Calculated properties

With r²SCAN molecular dynamics, we obtain for the recoil ejection of O from the surface of bare hexagonal La2O3(0001) (kick along the outward normal to the O atom, which has 3 O-La bonds to the surface and is outermost, 1.20 nm² cell at 0 K, one trajectory after a recoil of 10.56 eV) a spin moment inside the atomic spheres of the oxygen at 4.83 fs of 0.00 μ_B, a spin moment inside the atomic spheres of the oxygen at 9.97 fs of 0.00 μ_B, a spin moment inside the atomic spheres of the oxygen at 14.81 fs of 0.00 μ_B, a spin moment inside the atomic spheres of the oxygen at 21.71 fs of 0.63 μ_B, a spin moment inside the atomic spheres of the oxygen at 30.02 fs of 0.86 μ_B and a spin moment inside the atomic spheres of the oxygen at 37.79 fs of 0.92 μ_B.